a free-standing (010) film of 8 cation layers cut from polar orthorhombic (Pmn21) HfO2, indexed on a 3.4 × 5.1 × 3.8 Å cell, bare / HSE06 on r²SCAN+rVV10 geometries (remark: not checked against measurements) / ΔE_bulk of the parent phase relative to the m-phase (P21/c) 135.6 meV per cation
InGaZnO4 [P2/m, #10], pair made of an interstitial H atom and an O interstitial (H_i–O_i), Ga and Zn ordered in rows, charge 0, spin 1/2, about C1 symmetry, nucleus: O with 1 Ga at 1.82 Å and 2 Zn at 2.05 to 2.20 Å, with the most spin / HSE06 (remark: this charge is never the stable one) / isotropic hyperfine interaction with the oxygen-17 nucleus -40.6 MHz / uniaxial hyperfine constant b of the oxygen-17 nucleus (A∥ = a + 2b) -108 MHz / ¹⁷O CQ -10.4 MHz / quadrupole asymmetry parameter 0.56 / ∫(ρ↑ − ρ↓) dV over the atom's Voronoi cell 0.668 electrons / atomic s spin population ρs (PAW sphere) 0.010 electrons
the gas-phase dissociative electron attachment e⁻ + BCl(OH)2 → BCl(OH)⁻ (as loosely held pieces) + OH / r²SCAN-D4//ωB97X-D3(BJ) (remark: not checked against measurements) / thermochemical threshold Eth(0 K) 4.31 eV
silanol-terminated SiO2 (α-cristobalite, (101) face) with 4.9 single ≡Si–OH sites per nm², C atom (bonded to H, 2 C and Mg; one of 8 alike) of intact adsorbed Mg(EtCp)2, θ = 0.61 nm⁻² / PBEsol ΔSCF on r²SCAN+rVV10 geometries (remark: its lab check passed, but had no case like this) / C 1s binding energy (referenced to the vacuum level of the adsorbate-free surface, calibrated to one measured line) 288.79 eV
amorphous Si3N4 surface with 4.3 NH2 nm⁻² and 4.3 NH nm⁻², reaction N-H* + SiHCl3 → N-SiHCl2* + HCl, cell footprint 1.16 nm² / r²SCAN+rVV10 (remark: not checked against measurements; its edge-sharing tetrahedra may be unusually reactive; one patch of a glass that a learned potential made; the adsorbed by-product has given its proton to another atom; the slab has a lower form) / ΔE_rxn (separated reactants → adsorbed products) -0.96 eV / energy required to desorb the gaseous product 0.88 eV
Pb:HfO2 in the antipolar Pbca phase, 9.38 cation% Pb, with compensating V_O on 4.69% of O sites, unstressed, disorder represented by a single Hf29Pb3O61 quasirandom cell / PBEsol (remark: not checked against measurements) / shortest axis of the pseudocubic unit cell 5.028 Å / intermediate axis length of the pseudocubic unit cell 5.124 Å / longest pseudocubic axis 5.258 Å
(0001)-oriented 4H-SiC whose topmost Si atoms each carry one OH, etch step (*C)3Si(OH) + H2O(g) → (*C)2Si(OH)2 + *CH (H2O breaking the Si-C back bond), computational cell spanning 0.98 nm² in the surface plane / RPBE//r²SCAN+rVV10 (remark: r2SCAN+rVV10 missed its lab check on barriers; a higher saddle may lie on the way; on the hexagonally stacked one of this polytype's two terraces; the saddle covers only a later part of the step; the saddle covers only part of the step) / Ea (reverse) 1.14 eV
the gas-phase dissociation SiCl2I → SiClI + Cl / r²SCAN-D4//ωB97X-D3(BJ) (remark: not checked against measurements) / dissociation energy at 0 K 3.18 eV
a-InGaZnO (In:Ga:Zn = 4:1:1), In atom (bonded to 5 O; 3.76 Å from the defect) at interstitial H (charge -1; as a hydroxyl; nearest metals In at 2.3 Å, Zn at 2.4 Å, In at 2.5 Å, Zn at 2.5 Å and In at 2.7 Å) / r²SCAN (remark: such values missed their lab check, which had only other elements; a learned potential made the glass; it may ionize in a larger cell; metals trap two of the electrons, and in HSE06 such forms are almost never as stable as charge +1) / indium-115 quadrupolar coupling C_Q 152 MHz / η (EFG) 0.85
substitutional nitrogen impurity (N_O) in amorphous In-Ga-Zn-O of composition In:Ga:Zn = 3:1:1, charge +1, as N bonded to an O, with O bonded to In at 2.27 Å, In at 2.28 Å, In at 2.29 Å, and N bonded to Zn at 2.01 Å, Zn at 2.12 Å, In at 2.12 Å / r²SCAN (remark: a learned potential made the glass) / O–N distance 1.548 Å / highest harmonic wavenumber of the defect with the host atoms frozen 705 cm^-1 / Bader charge of that O -0.92 e / Bader charge of that N -0.85 e
oxygen vacancy near the a-Al2O3/a-SiO2 interface, 1.2 Å from interface 2 in a-Al2O3, coordinated by 2 Al / HSE06 (remark: one site in one model; a metastable level; includes a wider rearrangement of the stack; not converged with the cell's size; a lower structure may be missing; this method missed its lab check) / trap energy ET − EV for the +2/+1 transition, with respect to the a-Al2O3 valence band 3.08 eV / thermodynamic transition level (+2/+1), energy below the conduction band minimum of amorphous Al2O3 2.35 eV / trap energy ET − EV for the +2/+1 transition, with respect to the a-SiO2 valence band 3.57 eV / thermodynamic transition level (+2/+1), energy below the conduction band minimum of amorphous SiO2 3.91 eV
Si in place of one Cu atom 1.2 Å below the Cu(110) surface / rev-vdW-DF2 / height h of Si above the top atoms of the bare surface -1.04 Å / Si offset from the lattice site 0.12 Å / shortest Si–Cu distance 2.43 Å / Bader charge on Si 0.17 e / maximum displacement of the host atoms 0.05 Å
amorphous gallium zinc oxide with an atomic Ga:Zn ratio of 5:1, O atom (neighbours Ga at 1.81 Å (which has 4 O), Ga at 1.90 Å (3 O), Ga at 1.97 Å (5 O); 3.77 Å from the defect) at an O vacancy holding one H (charge 0; as H on metal; the missing O was bonded to 3 Ga; nearest metals Ga at 1.8 Å, Ga at 1.9 Å, Ga at 2.8 Å, Ga at 2.9 Å and Zn at 3.4 Å) / HSE06 on r²SCAN geometries (remark: not checked against measurements; a learned potential made the glass; the structure isn't a minimum in HSE06; this form is never the stable one in HSE06) / oxygen-17 isotropic hyperfine coupling (HFC) -82.0 MHz / principal ¹⁷O HFCC (smallest in magnitude) -66.0 MHz / principal value of A(¹⁷O) with the second-largest magnitude -67.0 MHz / ¹⁷O HFC tensor principal value of greatest magnitude -114 MHz
unsupported 2-cation-layer Hf0.5Zr0.5O2 (010) slab cleaved from the monoclinic P21/c phase, alternately stacked hafnium and zirconium planes, uncoated / r²SCAN+rVV10 (remark: not checked against measurements; it may have no barrier to the lower form; only metastable; the k-mesh can miss a band edge) / ionization energy of the surface with the higher vacuum level 7.53 eV / ionization potential (IP) at the face with the lower vacuum level 7.27 eV / higher-vacuum-level-side electron affinity 3.89 eV / electron affinity of the surface with the lower vacuum level 3.63 eV / calculated energy gap (counting any surface states) 3.64 eV
isolated neutral In–Xe atom pair, lowest-energy state found, with respect to the isolated atoms / scalar-relativistic MP2 (remark: not checked against measurements; less sure, as one determinant describes the pair poorly) / pair potential V(r) at r = 0.6 Å 2047.6 eV / pair potential V(r) at r = 0.8 Å 764.3 eV
Rh [Fm-3m, #225], loosely packed step along the [11-2] direction on the (111) facet, unreconstructed, monatomic step, from vicinal (465), terrace width 13.3 Å / LDA on rescaled PBEsol geometries (remark: such dipoles came out smaller than the few measured ones) / step dipole moment per repeat unit (positive when it reduces the work function) 0.359 D
planar-constrained hexagonal h-ZnO with 25% of the cations replaced by Na and 25% by Ga, unstressed, disorder represented by a single Zn24Na12Ga12O48 quasirandom cell / r²SCAN+rVV10 (remark: not checked against measurements) / lattice parameter a 3.513 Å / c-axis lattice parameter 4.351 Å
substitutional chlorine impurity (Cl_O) in amorphous In-Ga-Zn-O of composition In:Ga:Zn = 2:2:1, original O-site coordination: 1 Zn + 3 In at 1.91, 2.14, 2.18 and 2.25 Å, respectively / DD-PBE0 (remark: a learned potential made the glass; not checked against measurements; one site in one model) / charge-state transition level (1+/1−) under the CBM -0.35 eV
amorphous indium zinc oxide with an atomic In:Zn ratio of 1:1, O atom (bonded to 3 In and 1 Zn at 1.90 to 2.58 Å), defect-free, melt-quenched sample 3 / HSE06 on r²SCAN geometries (remark: such values missed their lab check; a learned potential made the glass; the sign means little, as η is near 1) / C_Q(¹⁷O) 2.97 MHz
Ru(0001), with a quarter layer of O in hcp hollows (2×2), C atom (bonded to H, 2 C and Ru; one of 5 alike) of intact adsorbed (2,4-dimethylpentadienyl)(ethylcyclopentadienyl)ruthenium, coverage 0.99 per nm² / r²SCAN ΔSCF on r²SCAN+rVV10 geometries (remark: its lab check passed, but had no case like this) / EB(C 1s) (EF = 0, calibrated to one experimental line) 285.09 eV
ZrO2 (amorphous) contacted on both sides by TiN(001), O atom (bonded to 3 Zr at 2.06 to 2.21 Å; 4.3 Å into the amorphous ZrO2 from the electrode's outer plane) in a stack / r²SCAN (remark: one small model of the interface; the stack has a lower, rebuilt form) / ground-state QTAIM charge of O -1.35 e / increase in electron population on the core-hole atom from states within about 1 eV of the Fermi energy 0.00
elementary step SiH4* → SiH3* + H* on Si-covered Mo(110) with 10.7 preadsorbed Si atoms per nm², 1.12 nm² of surface per periodic cell / optB88-vdW//rev-vdW-DF2 (remark: not checked against measurements) / ΔE of reaction with adsorbates at infinite separation -0.93 eV
an N dangling bond (backed by two Si) near the interface of Si3N4 on the polar faces of GaN, 1.8 Å into the amorphous Si3N4 from interface 2, the N face, (000-1), of GaN against Si3N4, total charge 0, reaction: among the atoms of N• + H2, a step that breaks N-H and N-H and forms N-H / RPBE (remark: one path at one site in one model; the products have a lower arrangement; not checked against measurements) / FS energy referenced to the separated reactants, neutral dangling bond and gas-phase H2 0.39 eV
dissociation of adsorbed Si3H8 into adsorbed SiH3SiHSiH3 and an adsorbed H atom on Ni-terminated δ-Ni2Si(100) (axes b < a < c) / RPBE//rev-vdW-DF2 (remark: not checked against measurements; an adsorbate has partly split; a bond is so stretched that an adsorbate may be little more than its pieces) / ΔE of reaction with adsorbates at infinite separation -0.66 eV